We ran transition-state theory on optB88-vdW//r2SCAN+rVV10 on MoO2Br2 adsorbed on a full inhibitor layer of aniline (bound by aniline + OH* → C6H6N* + H2O; 4.5 per nm²) on a-Al2O3 (7.2 OH/nm²) (at a gas pressure of 10 Pa, in a 1.11 nm² simulation cell) (remark: not checked against measurements; one patch of a glass that a learned potential made; the slab has a lower form; with estimated vibrations) and found that its log10 of the equilibrium site occupancy (fraction of sites) by the intact molecule at 400 °C, neglecting reactions is -10.9.